Calculated properties

MS1 predicts that trigonal CaAt2 (calcium astatide) [P-3m1, trigonal] ((0001) biaxial strain, ε∥ = +3%, ε⊥ = 0) has a hole mass (harmonic mean over directions) of 0.729 m_e.
PET-OMat-S+D3(BJ) (machine-learned potential) predicts that rhombohedral Ba2O8SrTa2 [R-3m, rhombohedral] has a volume of 17.3 Å³/atom.
GFN1-xTB (tight binding) gives c-boron nitride (-1% isotropic strain within the (111) plane) an energy relative to the unstrained cell of 3.947 meV/atom and a mean in-plane stress, positive in tension of -10.95 GPa.
r2SCAN meta-GGA gives monoclinic CuSb3Sn2 [Cc, monoclinic] (at p = 1 GPa) a volume of 31.1 Å³/atom.
AM05 predicts that tetragonal Ge2NpRh2 [I4/mmm, tetragonal] (+1% isotropic strain within the (110) plane) has a net moment of 0.82 μB/atom.
HSE06 hybrid DFT predicts that rhombohedral NiPd2Sn4 [R-3m, rhombohedral] (+3% uniaxial strain parallel to [1-100]) has a volume of 20.2 Å³/atom.
DFT (PBEsol) gives orthorhombic Au2BiCs4P [Amm2, orthorhombic] a volume of 38.1 Å³/atom.
PET-MAD-S 1.6 (machine-learned potential) predicts that monoclinic Pb6S5Se4TeZn4 [Pm, monoclinic] has a volume of 26.4 Å³/atom.
HSE06 hybrid DFT predicts that tetragonal GeMgS2 [P4/mmm, tetragonal] (remark: doubtful: it includes the strain energy of another functional's geometry) has an energy of formation of -0.82 eV/atom.
r2SCAN meta-GGA gives tetragonal FeRu5Si4 [P4/mmm, tetragonal] (remark: not the ground state) an elastic constant C33 of 463.9 GPa, an elastic constant C44 of 73.56 GPa, a largest spin moment on one atom of 3.372 μB, a Poisson's ratio (Hill average) of 0.326, a longitudinal speed of sound in a polycrystal of 6.765 km/s and a transverse speed of sound in a polycrystal of 3.436 km/s.
r2SCAN+D3(BJ) gives AsN2F5 [Immm] (remark: doubtful: two programs disagree under rev-vdW-DF2) a calculated band gap of 4.93 eV.
r2SCAN meta-GGA predicts that rhombohedral Br2CsF4Rb [R-3m, rhombohedral] has an elastic Debye temperature of 167.9 K.